Li2NbO6Ta (R3, rhombohedral), pressurized to 1.5 GPa / DFT-LDA / calculated minimum vertical band gap 3.479 eV
Sr2TiSnO6 (P4/mmm) / WC / calculated minimum vertical band gap 3.052 eV
Ba2O6SnTi (Pmm2, orthorhombic) / r2SCAN+rVV10 / calculated minimum vertical band gap 2.717 eV
BPO4 (P1) / HSE06@PBE / calculated minimum vertical band gap 7.724 eV
In6O12W (R-3, rhombohedral), biaxial ε_∥ = -1.5%, (0001) plane / HSE06@PBE / calculated minimum vertical band gap 3.795 eV
rock-salt SrS (Fm-3m) / GW (G₀W₀@PBE) / calculated minimum vertical band gap 4.500 eV; vs experimental value: smallest direct gap 4.83 eV (NaCl type, single crystal, 2 K, direct gap at X point)
MgCdW2O8 (P2) / DFT (PBE) / calculated minimum vertical band gap 3.159 eV
Cd4S3Se (P3m1, trigonal) / GW (G₀W₀@PBEsol) / calculated minimum vertical band gap 1.407 eV